First-principles data

[r2SCAN] Ni2PtRh (100) surface in I-4m2, No. 119, 5.5 Å film: electronic density of states near the Fermi level (within about 0.2 eV) = 1.219 states/eV per atom, electron spin polarization in an energy window around EF = -51.32 %, highest spin moment of any atom = 0.983 μ_B
[SG4] Ag5Au6Ge (001) surface in Immm, No. 71, 18.3 Å film: electronic density of states near the Fermi level (within about 0.2 eV) = 0.305 states/eV per atom
[r2SCAN] Ti4IrCu in P4/mmm, (110) surface, 8.5 Å film: electronic density of states near the Fermi level (within about 0.2 eV) = 0.903 states/eV per atom
[BEEF-vdW] MoCo8 in I4/mmm, (101) surface, 12.7 Å film (remark: doubtful): electronic density of states near the Fermi level (within about 0.2 eV) = 1.282 states/eV per atom, electron spin polarization in an energy window around EF = -56.33 %, highest spin moment of any atom = 1.643 μ_B
[r2SCAN] Al6FeGe2 in P-62m, No. 189: electronic density of states near the Fermi level (within about 0.2 eV) = 0.290 states/eV per atom
[HSE06] ordered Ta0.875Nb0.125 in I4/mmm, No. 139: electronic density of states near the Fermi level (within about 0.2 eV) = 1.102 states/eV per atom
[PBEsol] Ga2Rh2Y, (100) slab, about 8 Å thick (on the ordered crystal's own axes), with Zn for the outermost Ga: electronic density of states near the Fermi level (within about 0.2 eV) = 0.490 states/eV per atom
[HSE06] Mn3N in P-6m2, No. 187: electronic density of states near the Fermi level (within about 0.2 eV) = 0.424 states/eV per atom, average band velocity magnitude at EF = 4.362 10⁵ m/s
[HSE12] Ga3RhSc3Si2 (10-10) surface in P-62m, No. 189, 17.0 Å film: electronic density of states near the Fermi level (within about 0.2 eV) = 0.230 states/eV per atom
[LDA] NiSr2O3Cl (100) surface in P4/nmm, No. 129, 9.5 Å film: electronic density of states near the Fermi level (within about 0.2 eV) = 0.373 states/eV per atom, electron spin polarization in an energy window around EF = 2.62 %, highest spin moment of any atom = 0.785 μ_B
[optB86b-vdW] BiIrTh, (110) slab, about 7 Å thick, with La for the outermost Th: electronic density of states near the Fermi level (within about 0.2 eV) = 0.856 states/eV per atom
[r2SCAN] Ni8Nb (100) surface in I4/mmm, No. 139, 15.0 Å film: electronic density of states near the Fermi level (within about 0.2 eV) = 0.883 states/eV per atom, electron spin polarization in an energy window around EF = -66.35 %, highest spin moment of any atom = 0.962 μ_B